Relaxed structures from a DFT study of B on C's site next to Ge on C's site in C (Fd-3m)

They can include metastable forms, forms that only their symmetry keeps from distorting, and reference structures, such as a clean host or a free molecule. Many lattices were held, and may come from another functional. Learned potentials proposed many of the starting structures, and made any amorphous part.

A supercell with the defect (1 B, 214 C and 1 Ge atoms, net moment 1 μB), relaxed in HSE06:
216
Lattice="0 0 10.6793 0 -10.6793 0 10.6793 0 0" pbc="T T T"
C 0.443 -10.235 0.444
C 4.008 -10.232 0.445
C 7.564 -10.233 0.444
C 2.223 -8.461 0.446
C 5.797 -8.467 0.447
C 9.327 -8.472 0.442
C 0.395 -6.722 0.429
C 7.563 -6.678 0.445
C 5.791 -4.893 0.446
C 9.338 -4.896 0.443
C 0.398 -3.067 0.4
C 4.052 -3.065 0.428
C 7.565 -3.113 0.444
C 2.226 -1.328 0.443
C 5.802 -1.317 0.442
C 9.329 -1.319 0.442
C 4.039 -6.709 0.464
Ge 2.216 -4.885 0.454
C 3.117 -9.348 1.337
C 6.68 -9.35 1.336
C 10.23 -9.349 1.334
C 1.334 -7.577 1.336
C 4.92 -7.59 1.339
C 8.446 -7.574 1.336
C 6.678 -5.787 1.337
C 10.211 -5.802 1.339
C 4.907 -4.004 1.335
C 8.452 -4.005 1.334
C 3.132 -2.202 1.339
C 6.679 -2.221 1.334
C 10.206 -2.196 1.33
C 1.335 -0.442 1.334
C 4.904 -0.437 1.336
C 8.448 -0.438 1.334
C 3.239 -5.909 1.483
B 1.142 -3.812 1.528
C 2.226 -10.235 2.227
C 5.79 -10.234 2.227
C 9.342 -10.235 2.226
C 0.443 -8.461 2.227
C 4.011 -8.467 2.233
C 7.564 -8.46 2.227
C 5.797 -6.681 2.233
C 9.332 -6.687 2.225
C 7.565 -4.896 2.227
C 5.791 -3.113 2.227
C 9.336 -3.113 2.226
C 0.443 -1.327 2.226
C 4.017 -1.322 2.225
C 7.565 -1.333 2.226
C 2.241 -6.722 2.274
C 0.398 -4.939 2.272
C 4.052 -4.911 2.274
C 2.27 -3.067 2.272
C 1.335 -9.349 3.119
C 4.9 -9.349 3.119
C 8.455 -9.346 3.116
C 3.117 -7.598 3.148
C 6.68 -7.57 3.119
C 10.232 -7.57 3.117
C 1.331 -5.802 3.137
C 4.928 -5.787 3.148
C 8.45 -5.789 3.118
C 3.132 -4.001 3.138
C 6.679 -4.005 3.119
C 10.206 -4.01 3.143
C 1.34 -2.196 3.143
C 4.9 -2.223 3.116
C 8.452 -2.223 3.116
C 3.119 -0.44 3.118
C 6.677 -0.445 3.116
C 10.233 -0.442 3.116
C 0.444 -10.235 4.006
C 4.009 -10.235 4.008
C 7.566 -10.236 4.005
C 2.227 -8.472 4.022
C 5.787 -8.457 4.008
C 9.344 -8.458 4.005
C 0.445 -6.687 4.017
C 4.012 -6.682 4.019
C 7.565 -6.678 4.009
C 2.226 -4.896 4.011
C 5.802 -4.897 4.022
C 9.329 -4.898 4.02
C 0.443 -3.113 4.013
C 4.017 -3.114 4.017
C 7.565 -3.114 4.006
C 2.228 -1.319 4.02
C 5.788 -1.334 4.005
C 9.345 -1.335 4.004
C 3.116 -9.351 4.903
C 6.676 -9.346 4.896
C 10.233 -9.346 4.894
C 1.334 -7.574 4.903
C 4.899 -7.568 4.902
C 8.454 -7.567 4.895
C 3.117 -5.787 4.9
C 6.681 -5.786 4.903
C 10.23 -5.789 4.899
C 1.335 -4.005 4.897
C 4.904 -4.003 4.903
C 8.448 -4.005 4.901
C 3.119 -2.221 4.899
C 6.677 -2.224 4.894
C 10.233 -2.223 4.897
C 1.335 -0.438 4.901
C 4.898 -0.445 4.895
C 8.455 -0.445 4.894
C 2.226 -10.233 5.785
C 5.786 -10.234 5.785
C 9.344 -10.236 5.783
C 0.443 -8.46 5.785
C 4.007 -8.456 5.788
C 7.564 -8.456 5.785
C 2.225 -6.678 5.786
C 5.787 -6.677 5.788
C 9.34 -6.678 5.784
C 0.443 -4.896 5.784
C 4.008 -4.894 5.786
C 7.564 -4.896 5.785
C 2.226 -3.113 5.784
C 5.79 -3.112 5.785
C 9.342 -3.114 5.784
C 0.444 -1.333 5.784
C 4.009 -1.331 5.784
C 7.566 -1.334 5.783
C 1.333 -9.35 6.669
C 4.896 -9.343 6.676
C 8.453 -9.346 6.673
C 3.115 -7.567 6.674
C 6.673 -7.566 6.676
C 10.229 -7.57 6.669
C 1.332 -5.787 6.671
C 4.897 -5.784 6.674
C 8.446 -5.786 6.668
C 3.117 -4.002 6.671
C 6.68 -4.003 6.669
C 10.23 -4.005 6.669
C 1.335 -2.221 6.669
C 4.9 -2.22 6.669
C 8.455 -2.224 6.672
C 3.116 -0.437 6.667
C 6.676 -0.443 6.673
C 10.233 -0.445 6.672
C 9.327 -4.897 7.546
C 2.227 -1.317 7.546
C 0.443 -10.234 7.558
C 4.007 -10.231 7.562
C 7.564 -10.234 7.563
C 2.222 -8.467 7.552
C 5.784 -8.454 7.565
C 9.341 -8.457 7.562
C 0.437 -6.681 7.551
C 4.004 -6.674 7.564
C 7.561 -6.677 7.562
C 2.224 -4.893 7.557
C 5.797 -4.892 7.552
C 0.443 -3.113 7.558
C 4.011 -3.106 7.551
C 7.564 -3.112 7.558
C 5.787 -1.331 7.562
C 9.344 -1.334 7.56
C 10.229 -9.349 8.449
C 1.33 -7.59 8.428
C 3.111 -5.781 8.448
C 10.201 -5.786 8.421
C 1.334 -4.004 8.442
C 4.92 -4 8.428
C 8.446 -4.003 8.445
C 3.117 -2.191 8.421
C 6.68 -2.22 8.449
C 10.232 -2.223 8.449
C 1.334 -0.436 8.444
C 3.115 -9.345 8.452
C 6.673 -9.343 8.453
C 4.893 -7.562 8.456
C 8.447 -7.568 8.45
C 6.675 -5.784 8.452
C 4.898 -0.437 8.45
C 8.454 -0.445 8.451
C 2.225 -10.232 9.341
C 5.787 -10.231 9.342
C 9.34 -10.235 9.34
C 0.437 -8.467 9.338
C 4.004 -8.455 9.345
C 7.561 -8.456 9.342
C 2.206 -6.709 9.31
C 5.785 -6.674 9.345
C 9.33 -6.682 9.337
C 0.395 -4.911 9.297
C 4.039 -4.876 9.31
C 7.563 -4.894 9.341
C 2.241 -3.065 9.297
C 5.797 -3.106 9.338
C 9.332 -3.114 9.332
C 0.445 -1.322 9.331
C 4.012 -1.32 9.337
C 7.565 -1.331 9.34
C 1.186 -5.909 10.11
C 3.239 -3.856 10.11
C 8.446 -9.351 10.233
C 1.332 -9.348 10.232
C 4.897 -9.345 10.234
C 3.111 -7.571 10.238
C 6.675 -7.567 10.234
C 10.201 -7.598 10.232
C 4.901 -5.781 10.238
C 8.449 -5.787 10.232
C 6.678 -4.002 10.232
C 10.211 -4 10.216
C 1.331 -2.202 10.216
C 4.928 -2.192 10.232
C 8.45 -2.221 10.23
C 3.117 -0.439 10.231
C 6.681 -0.437 10.233
C 10.23 -0.44 10.23
